Compound & System & Method & Remark & Result \\
\hline
surface reaction Ni(cyclo[CCHCHCHCH])(ads) → Ni(ads) + cyclo[CCHCHCHCH](ads) on NiAl(110) (Al/Ni termination) & - & RPBE//rev-vdW-DF2 & this method puts whole depositions too far uphill & reaction energy with each species adsorbed separately 0.87 eV \\
hydroxylated hexagonal La2O3(0001), with 10.0 OH per nm² & etch step *La + *OH + HBr(g) → *La-Br + H2O(g) (HBr turning OH into H2O), 1.20 nm² cell & rev-vdW-DF2//r2SCAN+rVV10 & not checked against measurements; the surface has many forms, and lower ones may exist; the surface is metastable, as it has a lower form & energy of the separated products relative to the separated reactants -1.18 eV; reaction energy from the separated reactants to the separated products, at the best site found -1.34 eV; energy of the adsorbed products relative to the separated reactants, before desorption -1.49 eV \\